DFT-r2SCAN run on Sc5In3 in C2/m (remark: doubtful: it includes the strain energy of another functional's geometry) finished: energy per atom referenced to the P4/mmm structure = -51.87 meV per atom
EAM (force field) run on AuCu2Al in F-43m, cubic finished: energy per atom referenced to the P4/mmm structure = 41.02 meV per atom
HSE12 run on Y2ZnIn in Imm2, orthorhombic (remark: doubtful: it includes the strain energy of another functional's geometry) finished: energy per atom referenced to the P4/mmm structure = 111.0 meV per atom
RPA@PBEsol run on FeAu in Pm-3m, cubic (remark: not the ground state; doubtful: it includes the strain energy of another functional's geometry) finished: energy per atom referenced to the P4/mmm structure = 55.09 meV per atom
DFT-PBEsol run on Ba2SnTiO6 in P4/mmm, started as Pmm2 finished: energy per atom referenced to the P4/mmm structure = 0.00 meV per atom
PET-OMat-S (machine-learned potential) run on AgRu in Pm-3m, cubic finished: energy per atom referenced to the P4/mmm structure = 213.9 meV per atom
DFT-PBEsol run on TiAg in I4_1/amd, tetragonal finished: energy per atom referenced to the P4/mmm structure = 52.41 meV per atom, Voigt-Reuss-Hill Poisson ratio ν_VRH = 0.330, aggregate compressional wave velocity V_P = 4.843 km s⁻¹, transverse wave speed c_T in a polycrystalline solid = 2.440 km s⁻¹, Debye temperature from elastic constants = 319.4 K